HSE06@PBE run on Cs2SiF6 in Fm-3m, (110) surface, 9.4 Å film finished: E_vac − E_VBM = 9.7 eV
PBEsol run on YIn2N3 in Immm, (010) surface, 9.6 Å film finished: E_vac − E_VBM = 4.1 eV
HSE06@PBE run on cotunnite-type calcium hydride, (010) surface plane, 3.6 Å film finished: E_vac − E_VBM = 6.2 eV
revPBE run on BiTaO4 (bismuth tantalate) in I41/amd, tetragonal, (110) surface plane, 5.3 Å film finished: E_vac − E_VBM = 7.2 eV